Computed values

amorphous In-Ga-Zn-O (In:Ga:Zn = 2:1:3), O atom (bonded to 1 In and 4 Zn; 3.89 Å from the defect) at an O vacancy (charge 0; the missing O was bonded to 2 In and 2 Zn; nearest metals Zn at 1.4 Å, In at 1.8 Å, Zn at 1.9 Å, In at 2.5 Å and In at 3.5 Å) by HSE06 on r2SCAN geometries (remark: such values missed their lab check; a learned potential made the glass) => C_Q(¹⁷O) 1.79 MHz
a-Ga-Zn-O (cation ratio Ga:Zn = 2:1), O atom (bonded to 2 Ga and 1 Zn at 1.83 to 1.97 Å), defect-free, quenched sample 8 by r2SCAN with semicore states (remark: such values missed their lab check; a learned potential made the glass) => C_Q(¹⁷O) 5.44 MHz
amorphous In-Ga-Zn-O (In:Ga:Zn = 1:4:1), O atom (bonded to 2 Ga and 1 Zn at 1.83 to 1.95 Å), defect-free, quenched sample 6 by r2SCAN with semicore states (remark: such values missed their lab check; a learned potential made the glass) => C_Q(¹⁷O) 5.18 MHz
amorphous form of In₂O₃, O atom (neighbours In at 2.07 Å (which has 5 O), In at 2.12 Å (5 O), In at 2.17 Å (6 O), In at 2.29 Å (5 O); 2.72 Å from the defect) at interstitial H (charge -1; as H on metal; nearest metals In at 1.7 Å, In at 3.1 Å, In at 3.1 Å, In at 3.2 Å and In at 3.5 Å) by HSE06 on r2SCAN geometries (remark: such values missed their lab check; a learned potential made the glass; usually not the lowest form at this charge; includes a lasting rearrangement of the glass) => C_Q(¹⁷O) -3.17 MHz, EFG tensor asymmetry 0.22
amorphous In-Ga-Zn-O (In:Ga:Zn = 3:2:1), O atom (bonded to 3 In and 1 Ga; 2.82 Å from the defect) at an O vacancy (charge +2; the missing O was bonded to 4 In; nearest metals In at 2.4 Å, In at 2.4 Å, In at 2.6 Å, In at 2.7 Å and Ga at 3.3 Å) by LAK on r2SCAN geometries (remark: such values missed their lab check; a learned potential made the glass; includes a lasting rearrangement of the glass) => C_Q(¹⁷O) 1.69 MHz
a-In-Zn-O (cation ratio In:Zn = 1:5), O atom (bonded to 1 In and 3 Zn; 3.95 Å from the defect) at an O vacancy holding two H (charge +2; as one H on metal and a hydroxyl; the missing O was bonded to 4 Zn; nearest metals Zn at 1.9 Å, Zn at 2.0 Å, Zn at 2.2 Å, Zn at 2.4 Å and Zn at 2.7 Å) by HSE06 on r2SCAN geometries (remark: such values missed their lab check; a learned potential made the glass) => C_Q(¹⁷O) 2.47 MHz
amorphous In-Ga-Zn-O (In:Ga:Zn = 2:1:2), O atom (bonded to 2 In and 2 Zn; to 2 In, 1 Ga and 1 Zn without the defect; 2.41 Å from the defect) at an O vacancy (charge 0; the missing O was bonded to 1 In and 3 Zn; nearest metals Zn at 1.5 Å, In at 1.9 Å, Zn at 2.3 Å, Zn at 2.5 Å and Zn at 3.7 Å) by LAK on r2SCAN geometries (remark: such values missed their lab check; a learned potential made the glass) => C_Q(¹⁷O) 4.08 MHz
amorphous In-Ga-Zn oxide (In:Ga:Zn = 2:3:1), O atom (bonded to 1 In and 2 Ga; 3.49 Å from the defect) at an O vacancy (charge 0; the missing O was bonded to 1 In and 2 Ga; nearest metals In at 1.6 Å, Ga at 1.8 Å, Ga at 2.1 Å, In at 2.9 Å and In at 3.6 Å) by HSE06 on r2SCAN geometries (remark: such values missed their lab check; a learned potential made the glass) => C_Q(¹⁷O) -3.52 MHz
amorphous In-Ga-Zn oxide (In:Ga:Zn = 4:1:1), O atom (bonded to 3 In and 1 Ga; to 4 In and 1 Ga without the defect; 3.05 Å from the defect) at interstitial H (charge +1; as a hydroxyl; nearest metals Zn at 2.3 Å, Ga at 2.5 Å, In at 2.6 Å, In at 3.4 Å and In at 3.4 Å) by DFT-r2SCAN (remark: such values missed their lab check; a learned potential made the glass; includes a lasting rearrangement of the glass) => C_Q(¹⁷O) 2.65 MHz, EFG tensor asymmetry 0.31
amorphous In-Ga-Zn-O (In:Ga:Zn = 3:1:1), O atom (bonded to 2 In and 1 Ga; 3.24 Å from the defect) at an O vacancy with one H 2.9 Å away (charge -1; as H on metal; the missing O was bonded to 2 In, 1 Ga and 1 Zn; the metals nearest to the vacant site are In at 1.4 Å, Ga at 1.7 Å, In at 2.5 Å, Zn at 2.5 Å and In at 3.6 Å) by DFT-r2SCAN (remark: such values missed their lab check; a learned potential made the glass; metals trap two of the electrons, and in HSE06 such forms are almost never as stable as charge +1) => C_Q(¹⁷O) 4.82 MHz, EFG tensor asymmetry 0.70
amorphous form of Ga₂O₃, O atom (bonded to 3 Ga; 1.84 Å from the defect) at an O vacancy holding two H (charge +2; as one H on metal and a hydroxyl; the missing O was bonded to 3 Ga; nearest metals Ga at 1.9 Å, Ga at 2.3 Å, Ga at 2.5 Å, Ga at 2.7 Å and Ga at 2.9 Å) by LAK on r2SCAN geometries (remark: such values missed their lab check; a learned potential made the glass) => C_Q(¹⁷O) 4.02 MHz
a-In-Ga-O (cation ratio In:Ga = 1:1), O atom (bonded to 1 In and 2 Ga at 1.83 to 2.10 Å), defect-free, quenched sample 7 by LAK on r2SCAN geometries (remark: such values missed their lab check; a learned potential made the glass) => C_Q(¹⁷O) 4.82 MHz
a-In-Ga-O (cation ratio In:Ga = 1:2), O atom (bonded to 2 In and 2 Ga at 1.87 to 2.33 Å), defect-free, quenched sample 4 by r2SCAN with semicore states (remark: such values missed their lab check; a learned potential made the glass) => C_Q(¹⁷O) -1.76 MHz
amorphous In-Ga-Zn-O (In:Ga:Zn = 1:3:6), O atom (bonded to 1 Ga and 2 Zn; 3.39 Å from the defect) at interstitial H (charge -1; as H on metal; nearest metals Zn at 1.6 Å, Zn at 1.7 Å, Zn at 2.8 Å, Zn at 2.8 Å and Ga at 2.9 Å) by LAK on r2SCAN geometries (remark: such values missed their lab check; a learned potential made the glass; usually not the lowest form at this charge; includes a lasting rearrangement of the glass) => C_Q(¹⁷O) 3.62 MHz
amorphous In-Ga oxide (In:Ga = 2:1), O atom (neighbours In at 2.08 Å (which has 5 O), In at 2.11 Å (5 O), In at 2.18 Å (6 O); 2.24 Å from the defect) at an O vacancy (charge +2; the missing O was bonded to 3 In; nearest metals In at 2.2 Å, In at 2.3 Å, In at 2.5 Å, In at 3.4 Å and In at 3.4 Å) by HSE06 on r2SCAN geometries (remark: such values missed their lab check; a learned potential made the glass) => C_Q(¹⁷O) 5.76 MHz, EFG tensor asymmetry 0.30
a-In-Zn-O (cation ratio In:Zn = 1:1), O atom (bonded to 2 In and 1 Zn; to 2 In and 2 Zn without the defect; 3.51 Å from the defect) at an O vacancy holding one H (charge +1; as H on metal; the missing O was bonded to 1 In and 3 Zn; nearest metals In at 1.8 Å, Zn at 2.1 Å, Zn at 2.3 Å, Zn at 3.1 Å and Zn at 3.3 Å) by HSE06 on r2SCAN geometries (remark: such values missed their lab check; a learned potential made the glass; includes a lasting rearrangement of the glass) => C_Q(¹⁷O) 5.53 MHz
amorphous In-Ga-Zn-O (In:Ga:Zn = 2:1:1), O atom (bonded to 1 In and 2 Ga; 3.41 Å from the defect) at interstitial H (charge -1; as a hydroxyl; nearest metals In at 2.4 Å, Ga at 2.5 Å, In at 2.8 Å, In at 2.8 Å and In at 3.2 Å) by DFT-r2SCAN (remark: such values missed their lab check; a learned potential made the glass; it may ionize in a larger cell; metals trap two of the electrons, and in HSE06 such forms are almost never as stable as charge +1; includes a lasting rearrangement of the glass; the sign means little, as η is near 1) => C_Q(¹⁷O) 4.92 MHz, EFG tensor asymmetry 0.94
amorphous In-Ga-Zn-O (In:Ga:Zn = 1:2:1), O atom (bonded to 1 In and 2 Ga; 3.61 Å from the defect) at interstitial H (charge +1; as a hydroxyl; nearest metals Ga at 2.4 Å, Ga at 2.8 Å, Ga at 2.8 Å, Zn at 2.8 Å and Ga at 2.9 Å) by HSE06 on r2SCAN geometries (remark: such values missed their lab check; a learned potential made the glass; includes a lasting rearrangement of the glass) => C_Q(¹⁷O) 6.02 MHz
amorphous In-Zn oxide (In:Zn = 2:1), O atom (bonded to 2 In and 2 Zn; 3.42 Å from the defect) at interstitial H (charge +1; as a hydroxyl; nearest metals Zn at 2.4 Å, In at 2.8 Å, In at 2.8 Å, In at 2.9 Å and In at 3.2 Å) by DFT-r2SCAN (remark: such values missed their lab check; a learned potential made the glass) => C_Q(¹⁷O) -2.05 MHz, EFG tensor asymmetry 0.82
amorphous In-Ga-Zn oxide (In:Ga:Zn = 5:1:6), O atom (bonded to 1 In, 1 Ga and 1 Zn; 2.80 Å from the defect) at interstitial H (charge -1; as H on metal; nearest metals In at 1.8 Å, Ga at 2.2 Å, Zn at 2.6 Å, Zn at 2.7 Å and Ga at 2.9 Å) by LAK on r2SCAN geometries (remark: such values missed their lab check; a learned potential made the glass; usually not the lowest form at this charge; the sign means little, as η is near 1) => C_Q(¹⁷O) -4.66 MHz
a-Ga-Zn-O (cation ratio Ga:Zn = 1:5), O atom (bonded to 1 Ga and 2 Zn; 2.86 Å from the defect) at an O vacancy (charge 0; the missing O was bonded to 1 Ga and 2 Zn; nearest metals Ga at 1.5 Å, Zn at 1.5 Å, Zn at 2.2 Å, Zn at 3.2 Å and Zn at 3.6 Å) by DFT-r2SCAN (remark: such values missed their lab check; a learned potential made the glass) => C_Q(¹⁷O) 4.48 MHz, EFG tensor asymmetry 0.28
a-In-Ga-O (cation ratio In:Ga = 3:1), O atom (bonded to 2 In and 1 Ga at 1.85 to 2.25 Å), defect-free, quenched sample 5 by r2SCAN with semicore states (remark: such values missed their lab check; a learned potential made the glass) => C_Q(¹⁷O) 4.90 MHz
a-In-Zn-O (cation ratio In:Zn = 1:2), O atom (bonded to 1 In and 2 Zn; 3.15 Å from the defect) at interstitial H (charge -1; as a hydroxyl; nearest metals Zn at 2.5 Å, Zn at 2.6 Å, Zn at 2.6 Å, In at 2.7 Å and In at 2.7 Å) by DFT-r2SCAN (remark: such values missed their lab check; a learned potential made the glass; it may ionize in a larger cell; metals trap two of the electrons, and in HSE06 such forms are almost never as stable as charge +1; includes a lasting rearrangement of the glass) => C_Q(¹⁷O) 4.81 MHz, EFG tensor asymmetry 0.10
a-Ga-Zn-O (cation ratio Ga:Zn = 1:1), O atom (neighbours Ga at 1.85 Å (which has 4 O), Ga at 1.87 Å (4 O), Zn at 2.07 Å (5 O); 2.59 Å from the defect) at interstitial H (charge -1; as H on metal; nearest metals Zn at 1.7 Å, Zn at 1.7 Å, Ga at 2.6 Å, Ga at 3.0 Å and Zn at 3.4 Å) by LAK on r2SCAN geometries (remark: such values missed their lab check; a learned potential made the glass; the structure isn't a minimum in HSE06; usually not the lowest form at this charge) => C_Q(¹⁷O) 5.36 MHz, EFG tensor asymmetry 0.04